DFT results

crystal & space group & method & result \\
\hline
K4HI2Cl & P2/m, no. 10 & r²SCAN+rVV10 shifted to the HSE06 gap & na(589 nm) 1.69; b-axis refractive index at 589 nm 1.70; refractive index at 589 nm normal to the ab plane 1.71 \\
ordered Nb3In0.5Al0.5 & Pm-3, no. 200 & r2SCAN meta-GGA & interband imaginary permittivity ε″ at 0.5 eV 111; interband imaginary permittivity ε″ at 0.75 eV 52; interband imaginary permittivity ε″ at 1 eV 34; interband imaginary permittivity ε″ at 1.25 eV 35; interband imaginary permittivity ε″ at 1.5 eV 27; interband imaginary permittivity ε″ at 2 eV 25 \\
SrCu4TiO(PO4)4 & P42_12, no. 90 & r²SCAN shifted to the HSE06 gap & refractive index in the long-wavelength limit 1.77; electronic dielectric constant 3.14; n(589 nm) 1.80; double refraction at long wavelengths 0.010; birefringence Δn at 589 nm 0.005; Abbe number 35 \\
Fe4Ni7Pd & P-1, no. 2 & r2SCAN meta-GGA & magnetization 1.47 T; spin polarization at EF -63 % \\